{"compound": "Zr2CuGe4", "space_group": "Cmcm", "system": "(171) surface", "method": "r²SCAN", "WF [eV]": 4.40}
{"compound": "BaAg6Ge2", "space_group": "P4/mmm", "system": "(103) surface", "method": "r2SCAN+rVV10", "WF [eV]": 3.81}
{"compound": "orthorhombic triiron boride", "system": "(1 2 0) slab", "method": "r²SCAN", "WF [eV]": 4.14}
{"compound": "Cd5Au3Rb", "space_group": "#63", "system": "(1 1 0) slab", "method": "r²SCAN", "WF [eV]": 3.50}
{"compound": "W2Ti", "space_group": "#69", "system": "(1 1 3) slab", "method": "r²SCAN", "WF [eV]": 4.71}
{"compound": "CaRhAs2", "space_group": "Pnma", "system": "(001) surface", "method": "r2SCAN+rVV10", "WF [eV]": 4.18}
{"compound": "SnHf3", "space_group": "#63", "system": "(0 0 1) slab", "method": "r²SCAN", "WF [eV]": 4.22}
{"compound": "LiTi3O6", "space_group": "C2/m", "system": "(10-1) surface", "method": "r²SCAN", "WF [eV]": 3.27}
{"compound": "CoSb2-type iridium pernitride", "system": "(1 0 0) slab", "method": "r²SCAN", "WF [eV]": 4.87}
{"compound": "Fe3ZrSi2", "space_group": "#12", "system": "(2 0 -1) slab", "method": "r²SCAN", "WF [eV]": 3.62}
{"compound": "TcNi2", "space_group": "Immm", "system": "(110) surface, no spin", "method": "r²SCAN", "WF [eV]": 5.10}
{"compound": "SnIn6Mg2", "space_group": "#2", "system": "(1 1 1) slab", "method": "r²SCAN", "WF [eV]": 3.88}
{"compound": "Al2Mn3B2", "space_group": "#65", "system": "(1 5 1) slab", "method": "r²SCAN", "WF [eV]": 4.47}
{"compound": "YGe3", "space_group": "#63", "system": "(1 3 0) slab", "method": "r²SCAN", "WF [eV]": 4.01}
{"compound": "MoNb2Ti3", "space_group": "#11", "system": "(0 1 0) slab", "method": "r²SCAN", "WF [eV]": 4.50}
{"compound": "Ba2NbO4", "space_group": "I4/mmm", "system": "(001) surface", "method": "r²SCAN", "WF [eV]": 2.28}
{"compound": "Zr2BiO2", "space_group": "#139", "system": "(1 0 3) slab", "method": "r²SCAN", "WF [eV]": 3.52}
{"compound": "Au4HfLi", "space_group": "#12", "system": "(1 0 -1) slab", "method": "r²SCAN", "WF [eV]": 4.12}
{"compound": "IrAl3", "space_group": "P63/mmc", "system": "(0001) surface", "method": "r²SCAN", "WF [eV]": 3.71}
{"compound": "HfTa4Re5", "space_group": "P4/mmm", "system": "(105) surface", "method": "r²SCAN", "WF [eV]": 4.75}
{"compound": "GdFeO3-type SRO", "system": "(2 1 0) slab", "method": "r²SCAN", "WF [eV]": 4.21, "lab value": "SrRuO3 (perovskite, Pnma): work function = 5.2 eV"}
{"compound": "PbRhBa", "space_group": "#12", "system": "(1 0 0) slab", "method": "r2SCAN+rVV10", "WF [eV]": 3.03}
{"compound": "ZnBe3Ta2", "space_group": "#166", "system": "(11-23) slab", "method": "r2SCAN+rVV10", "WF [eV]": 4.28}
{"compound": "In6PdSr", "space_group": "#123", "system": "(0 0 1) slab", "method": "r2SCAN+rVV10", "WF [eV]": 3.38}